Computed values

crystal & space group & case & method & remark & log10 of the solubility in S atoms per host atom (400 °C) & log10 of the solubility in S atoms per host atom (800 °C) \\
\hline
dititanium nitride & P4$_2$/mnm, No. 136 & S at an interstitial site (S$_{i}$), S kicks out one N and occupies its site, H$_2$S and H$_2$ partial pressures of 1 bar each, neglecting compound formation & PBEsol on rescaled r2SCAN geometries & not checked against measurements; the lowest interstitial has a host atom off its site, which may take a high barrier to reach; in the undisturbed crystal it would dissolve less, bind to vacancies more strongly and perhaps move faster & -2.1 & -2.1 \\